Crystal, Case, Theory, Remark, Enthalpy change from the free reactants at 298 K [kJ mol⁻¹]
the product complex of the gas-phase ligand exchange WH2(O)F2 + AlH3 → WH3(O)F + AlH2F, singlet, ωB97M-V//ωB97X-D3(BJ) (ωB97X-V for some structures), not checked against measurements, -239.7
an intermediate of the gas-phase ligand exchange Ir(acac)(cod) + Al(CH3)3 → Ir(CH3)(cod) + Al(acac)(CH3)2, "singlet, with both the old and the new bonds; acac: acetylacetonate, cod: 1,5-cyclooctadiene", ωB97M-V//ωB97X-D3(BJ), not checked against measurements, -91.6
entrance-channel complex of the gas-phase IrH(PF3)4 + Cl → Ir(PF3)4 + HCl abstraction, calculated as a doublet, PW6B95-D3(BJ)//ωB97X-D3(BJ), not checked against measurements; strong spin-orbit coupling is left out, -116.1
product complex for the gas-phase protonolysis reaction AlCl2F + HF → AlClF2 + HCl, spin singlet, PW6B95-D3(BJ)//ωB97X-D3(BJ), not checked against measurements, -68.3
the reactant complex of the gas-phase oxidative addition RhCl(CO)2 + PH3 → RhH(PH2)Cl(CO)2, singlet, PW6B95-D3(BJ)//ωB97X-D3(BJ), not checked against measurements, -139.3
reactant complex of the gas-phase ligand exchange TiCpCl3 + Al(CH3)3 → Ti(CH3)Cl3 + Al(CH3)2Cp, spin singlet, ωB97M-V//ωB97X-D3(BJ), not checked against measurements, -39.4
product complex of the gas-phase protolysis MoH2(EtCp)2 + N2H4 → MoH2(NH2NH)(EtCp) + EtCpH, singlet; EtCpH: 1-ethylcyclopentadiene, ωB97M-V//ωB97X-D3(BJ), not checked against measurements, 94.7
reactant complex (RC) for the ligand-exchange reaction SnHCl3 + BH3 → SnH2Cl2 + BH2Cl in the gas phase, spin singlet, r2SCAN-D4//ωB97X-D3(BJ), not checked against measurements, -63.3
reactant complex of the gas-phase insertion WH2Cp2 + SiHCl → WH(SiH2Cl)Cp2, spin singlet, ωB97M-V//ωB97X-D3(BJ), not checked against measurements, -82.4
an intermediate of the gas-phase ligand exchange Ir(acac)(cod) + BCl3 → Ir(cod)Cl + BCl2OC(CH3)(CHC(CH3)(O)), "singlet, with both the old and the new bonds; acac: acetylacetonate, cod: 1,5-cyclooctadiene", r2SCAN-D4//ωB97X-D3(BJ), not checked against measurements, -36.1
reactant complex of the gas-phase reaction Mo(N(CH3)2)4 + C6H5OH → Mo(OC6H5)(N(CH3)2)3 + HN(CH3)2, "singlet; second reactant: a molecular model of a phenolic hydroxyl; surface modeled: an oxidised carbon mask, or a resist", PBE0-D3(BJ)//ωB97X-D3(BJ), not checked against measurements, -35.5
product complex of the gas-phase ligand exchange Pt(MeCp)(CH3)3 + Al(C2H5)3 → Pt(C2H5)(MeCp)(CH3)2 + Al(C2H5)2(CH3), spin singlet, ωB97M-V//ωB97X-D3(BJ), not checked against measurements, -39.6
the reactant complex of the gas-phase ligand exchange YCl3 + SiH3N(CH3)2 → Y(N(CH3)2)Cl2 + SiH3Cl, singlet, PW6B95-D3(BJ)//ωB97X-D3(BJ), not checked against measurements, -139.2
the reactant complex of the gas-phase ligand exchange Ga(C2H5)F2 + Zn(C2H5)2 → Ga(C2H5)2F + Zn(C2H5)F, singlet, PBE0-D3(BJ)//ωB97X-D3(BJ), not checked against measurements, -39.7
reactant complex (RC) of the protolysis NiCl2(g) + CH3CH2OH(g) → Ni(CH3CH2O)Cl(g) + HCl(g), multiplicity = 3, ωB97M-V//ωB97X-D3(BJ), not checked against measurements, -100.8
reactant complex of the gas-phase reaction Hf(CH3O)3Cp + Si(OH)3(Si(OH)3) → Hf(Si(OH)3)(CH3O)2Cp + Si(OH)3(OCH3), "singlet; second reactant: a molecular model of an oxygen vacancy, which is an Si-Si bond; surface modeled: silica", ωB97M-V//ωB97X-D3(BJ), not checked against measurements, -86.0